Computed values

Al3Ni in Pnma ((001) top surface, current in that plane and perpendicular to [100], single crystal with fully diffuse surfaces) was studied in r2SCAN + a Boltzmann size-effect model (remark: not checked against measurements; its bulk resistivity comes from a calculation that missed its lab check), where its electrical resistivity as a 5 nm thin film at 295 K equals 25.7 μΩ cm, its electrical resistivity as a 10 nm thin film at 295 K equals 18.8 μΩ cm and its electrical resistivity as a 20 nm thin film at 295 K equals 15.2 μΩ cm. The reaction Mo(cht)(CO)3 → Mo(cht)(CO)2* + CO (Mo(cht)(CO)3 = tricarbonyl(cycloheptatriene)molybdenum) at a full inhibitor layer of (dimethylamino)trimethylsilane (bound by SiMe3(NMe2) + H* → SiC3H9* + C2H7N; 2.7 per nm²), less one molecule per cell, on amorphous Al2O3 surface with an OH density of 7.2 nm⁻² (lateral cell area: 1.11 nm²) was studied in ωB97M-V//r2SCAN+rVV10 (remark: not checked against measurements; one patch of a glass that a learned potential made; the slab has a lower form), where its reaction energy from the separated reactants to the adsorbed products equals -0.51 eV and its overall energy change of reaction from isolated reactants to isolated products equals -0.18 eV. Within HISS, a complex of an interstitial H atom and an interstitial H atom in monoclinic hafnium dioxide in P21/c (spin magnetic moments of 0 and 1 μB in charge states +2 and +1, respectively) (remark: one charge is never the lowest (negative U); the pair isn't bound at some charges; this method missed its lab check) is found to have a (+2/+1) CTL above the VBM of 6.08 eV and a (+2/+1) CTL below the CBM of 0.50 eV. A full inhibitor layer of pyridine (bound by pyridine → C5H4N* + H*) on clean (001) surface of C54-TiSi2 (1.57 nm² supercell, coverage of 3.8 molecules/nm²) was studied in r2SCAN+rVV10 (remark: this method missed its lab check on layers' densities and losses; the slab has a lower form), where its average reaction energy per molecule equals -1.42 eV and its re-adsorption reaction energy of the least strongly bound molecule equals -0.76 eV. A Ga atom (neighbours O at 1.87, 1.87 and 1.87 Å; H at 1.64 Å; nearest metal Ga at 3.09 Å; 1.64 Å from the defect) at an O vacancy holding one H (charge 0; as H on metal; the missing O was bonded to 3 Ga; nearest metals Ga at 1.8 Å, Ga at 2.2 Å, Ga at 2.2 Å, Ga at 3.0 Å and Ga at 3.2 Å) in amorphous Ga2O3 was studied in LAK on r2SCAN geometries (remark: a learned potential made the glass; this form is never the stable one in HSE06), where its s-projected atomic spin population (PAW sphere) equals 0.066 electrons, its p-orbital spin population in the atom's PAW sphere equals 0.054 electrons and its local d spin magnetization in the PAW sphere equals 0.003 electrons. Within r2SCAN, Hg on Si's site in beta-Si3N4 in P63/m (net spin 1 μB at charge -1 and 0 μB at charge -2) (remark: this method missed its lab check) is found to have a (-1/-2) CTL above the VBM of 1.14 eV and a (-1/-2) CTL below the CBM of 3.85 eV. CCCCC adsorbed on Al-terminated Al3Ti(110) was studied in rev-vdW-DF2 (remark: this method missed its lab check), where its ΔE_form (ref. CH4(g) and H2(g)) equals 8.28 eV. An O atom (bonded to 4 In; 3.25 Å from the defect) at an O vacancy (charge 0; the missing O was bonded to 3 In; nearest metals In at 1.5 Å, In at 1.8 Å, In at 3.0 Å, In at 3.6 Å and In at 3.7 Å) in In2O3 (amorphous) was studied in r2SCAN (remark: such values missed their lab check; a learned potential made the glass; the sign means little, as η is near 1), where its ¹⁷O quadrupole coupling C_Q (eQV_zz/h) equals 2.40 MHz and its η (EFG) equals 0.96. Interstitial H next to interstitial O in 4H-SiC in P63mc (4H polytype, charge 0, spin 1/2, about C1 symmetry, nucleus: O with 1 C at 1.41 Å and 2 Si at 1.73 to 1.87 Å, part of the defect, 1.87 Å from the atom with the most spin) was studied in r2SCAN on HSE06 geometries (remark: this charge is never the stable one), where its ¹⁷O C_Q equals 9.53 MHz and its ∫(ρ↑ − ρ↓) dV over the atom's Voronoi cell equals 0.011 electrons. A surface Mo atom (bonded to 10 Mo, and to Cl and Hf of the adsorbate; 1.1 Å below the adsorbate-free surface's top heavy atom) beside the adsorbed product of the step HfCl4 → HfCl3* + Cl* on Mo(110) with one threefold-site O atom per two top-layer Mo atoms (2×1 periodicity) (adsorption density 0.89 nm⁻²) was studied in r2SCAN+rVV10 (remark: the product may have lower forms), where its smallest bond length d(Mo–Mo) equals 2.53 angstrom, its d_max(Mo–Mo) equals 3.29 angstrom, its d(Mo–Cl_ads) equals 2.59 angstrom and its d(Mo–Hf_ads) equals 3.28 angstrom. an isolated Ta adatom at the A-type step (square microfacet) of Ru(0001) was studied in transition-state theory on r2SCAN+rVV10 with PBEsol's prefactor (remark: this method missed its lab check on barriers; the slab's magnetism may be an artefact), where its k_hop,down per path (T = 25 °C) equals 1.6e-08 s⁻¹, its k_hop,down per path (T = 100 °C) equals 0.00018 s⁻¹, its k_hop,down per path (T = 250 °C) equals 7.3 s⁻¹ and its k_hop,down per path (T = 400 °C) equals 2600 s⁻¹. A complex of a Ga vacancy defect and an O vacancy defect in IGZO (InGaZnO4) in P2/m (no cation disorder, O site with first shell of 2 Ga + 2 Zn at mean distance 1.99 Å, net spin moment 2 μB in charge state +1 and 1 μB in charge state 0) was studied in DD-r2SCAN (remark: one charge is never the lowest (negative U); from an extrapolated curve; such barriers missed their lab check, and real ones can be far lower), where its classical barrier to electron trapping by the defect in charge state +1, from configuration-coordinate curves equals 0.28 eV and its classical h⁺ capture barrier (CCD curve crossing, q_initial = 0) equals 0.08 eV.